First-principles data

crystal	space group	system	functional	electron band mass [m0]
lanthanum tantalate	Cmmm, #65	-	WC	0.76
Rb<sub>2</sub>LiBiCl<sub>6</sub>	P4/mmm, #123	-	DFT-PBE	0.21
Ga<sub>2</sub>B<sub>2</sub>N<sub>3</sub>P	Cm, #8	on the lattice of Al2B2N3P	RPBE	0.37
tetragonal germanium dioxide	-	-	DFT-PBEsol	0.23